Task: estimate the RPBE on rescaled r2SCAN geometries result for a free-standing 1.57 nm diameter [110] nanowire of tantalum phosphide (TaP) (I41md) (58 atoms/cell, cell formula Ta29P29, 300 K, I ∥ wire axis) (remark: not checked against measurements; partly reconstructed from the ideal cut).
Answer: ballistic conductance 5.52 G₀, ballistic conductance per cross-sectional area 0.217 ×10¹⁵ S/m², ratio to the bulk's ballistic conductance per area 4.07, ratio to the bulk's conductivity (at the same constant relaxation time) 1.56 and share of the ballistic conductance in the majority spin channel 48 %

Task: estimate the HISS result for N on O's site next to a vacancy of O in bixbyite In2O3 (Ia-3) (net spin 1 μB at charge +2 and 0 μB at charge +1, in a metastable form at charge +2) (remark: one charge is never the lowest (negative U); this method missed its lab check).
Answer: transition level above valence band (+2/+1) 1.48 eV and transition level below conduction band (+2/+1) 2.07 eV